Within r²SCAN, vacancy-mediated Au diffusion in NbB2 (No. 191) (substitutional on the Nb site, paired with V_Nb) (remark: not checked against measurements; the ideal crystal is unstable in this method; activation energies built on it missed their lab check) is found to have a migration barrier within the (001) plane of 5.61 eV, an E_m (3D), upper bound of 7.96 eV and a maximum saddle-point energy of the dopant-moving jumps, with the lowest dopant–vacancy pair as zero of 5.61 eV.

diffusion of the pair of substitutional Sn and a vacancy on Cu sites in bulk θ-CuAl2 was studied in GGA-PBEsol (remark: not checked against measurements; the defect's lowest form includes an antisite, and might come apart; a path might leave an antisite behind), where its energy barrier for migration equals 1.45 eV.

Vacancy-mediated Zr diffusion in NbSi2 (No. 180) (substitutional on the Nb site, paired with V_Nb) was studied in optB86b-vdW on r²SCAN geometries (remark: not checked against measurements; an upper bound; activation energies built on it missed their lab check), where its energy barrier for migration parallel to [001] equals 4.72 eV, its E_m (3D), upper bound equals 4.96 eV and its maximum saddle-point energy of the dopant-moving jumps, with the lowest dopant–vacancy pair as zero equals 3.83 eV.

Mg migration by the vacancy mechanism in TiB2 (P6/mmm) (on Ti's site, paired with a vacancy of Ti) was studied in PBEsol on r²SCAN geometries (remark: not checked against measurements; activation energies built on it missed their lab check), where its migration barrier within the (001) plane equals 5.77 eV, its E_m (3D), upper bound equals 8.73 eV and its maximum saddle-point energy of the dopant-moving jumps, with the lowest dopant–vacancy pair as zero equals 2.78 eV.